DFT results

According to r2SCAN, a Ge dangling bond (backed by two Si and one Ge) with added SH near the interface of SiO2 on relaxed Si0.5Ge0.5(001) (depth in Si0.5Ge0.5 = 0.9 Å, relative to interface 1) (remark: one site in one model; this method missed its lab check) has a S-H bond length (charge state 0) of 1.338 Å, a harmonic S-H stretch wavenumber (charge state 0) of 2715 cm-1, an anharmonic S-H stretch wavenumber (charge state 0) of 2620 cm-1, a harmonic S-D stretch wavenumber (charge state 0) of 1950 cm-1 and an anharmonic S-D stretch wavenumber (charge state 0) of 1900 cm-1.